Calculated properties

| compound | system | functional | remark | interaction energy (2 Å apart) [eV] | interaction energy (2.2 Å apart) [eV] | interaction energy (2.4 Å apart) [eV] |
|---|---|---|---|---|---|---|
| two-atom system of uncharged Li and Cs in free space | lowest electronic state found, relative to the separate atoms | scalar-relativistic CCSD(T) | not checked against measurements; less sure, as one determinant describes the pair poorly | 2.113 | 1.181 | 0.581 |